compound & space group & system & theory & result \\
\hline
TiNbSb & No. 139 & - & r²SCAN & computed electronic band gap 0.00 eV \\
TiVNi2Si4 & P4/mmm & P4/mmm order with 33% unlike pairs & GGA-PBEsol & atomic volume 12.1 A^3/atom \\